Computed values

Compound, Symmetry, Method, Result
ordered Mg₀.₇₅Zn₀.₂₅Ag, "I4/mmm, tetragonal", DFT (r2SCAN), nearest neighbours (Ag–Zn) 2.78 Å; nearest neighbours (Mg–Ag) 2.78 Å
C16H14O7, P-1, hybrid DFT (HSE06), calculated least direct gap 2.60 eV; calculated band gap with spin-orbit coupling 2.57 eV
Fe₃Pu(BO₃)₄, "C2, monoclinic", r2SCAN+U, mean Bader charge (Fe) 2.02 e; mean Bader charge (Pu) 2.25 e; mean Bader charge (B) 2.42 e; mean Bader charge (O) -1.50 e
Ba₄GaON₃, "Pbca, orthorhombic", DFT (r2SCAN), mean Bader charge (Ba) 1.38 e; mean Bader charge (Ga) 1.19 e; mean Bader charge (O) -1.48 e; mean Bader charge (N) -1.74 e
Pb₃ZrTi₂O₉, "Cm, monoclinic", DFT (r2SCAN), bulk over shear modulus 2.22; longitudinal sound speed 4.19 km/s; transverse sound speed 2.22 km/s; mean sound speed 2.49 km/s; Debye temperature 311 K; minimum lattice thermal conductivity 0.85 W/(m K)
cubic Laves phase HfCr₂, -, DFT (r2SCAN), states at Fermi level with spin-orbit coupling 0.47 per eV per atom; cohesive energy with spin-orbit coupling 4.25 eV/atom
Fr2PaI6, Fm-3m, r2SCAN+rVV10, largest spin moment within a sphere 1.03 μB
C₂₂H₂₀B₂F₈N₄, "P1̄, triclinic", r2SCAN+rVV10 shifted to the HSE06 gap, onset of direct absorption at 1 per μm 3.57 eV; calculated onset above band gap 0.07 eV; onset of direct absorption at 10 per μm 3.59 eV; direct absorption at 589 nm 0.00 per μm; efficiency of an ideal solar cell 0.5 μm thick by direct absorption 1.0 %
AcTeCl, "Pnma, orthorhombic", r2SCAN+rVV10, "electrons per atom (filled shells, Ac 6d) 1.8; electrons per atom (filled shells, Ac 5f) 0.4; band centre from the valence band top (filled shells, Ac 5f) -2.81 eV; electrons per atom (filled shells, Te 5s) 1.6; band centre from the valence band top (filled shells, Te 5s) -9.85 eV; electrons per atom (filled shells, Te 5p) 4.5"
Ga₂ZrBr₆, "P2₁/c, monoclinic", r2SCAN+rVV10, hole mass (at 16° from a) 0.97 m_e; hole mass (along b) 3.2 m_e; hole mass (at 16° from the normal to the ab plane) 3.2 m_e
BaGeTeO6, P-6c2, DFT (r2SCAN), shear modulus 47.6 GPa; Young's modulus 124 GPa; Poisson ratio 0.30; density 5.46 g/cm³; hydrostatic bulk modulus 99.3 GPa; universal anisotropy index 0.65
Ba2PaAs3, C2/m, r2SCAN+rVV10, field gradient Vzz (Pa) 3.78 ×10²¹ V/m²; field gradient's asymmetry (Pa) 0.18
MgPdZn₂, "Pmmn, orthorhombic", DFT (r2SCAN), elastic constant (C11) 196 GPa; elastic constant (C12) 65.2 GPa; elastic constant (C13) 65.3 GPa; elastic constant (C22) 162 GPa; elastic constant (C23) 74.7 GPa; elastic constant (C33) 143 GPa
Li3Co4O8, R-3m, r2SCAN+U, largest spin moment within a sphere 1.00 μB
Au₈SnSb₆, "P1̄, triclinic", DFT (r2SCAN), resistivity times mean free path along worst axis 33.0 ×10⁻¹⁶ Ω m²
C15H13N3OS2, P-1, r2SCAN+rVV10, energy above hull 199 meV/atom; cohesive energy 5.05 eV/atom; density 1.47 g/cm³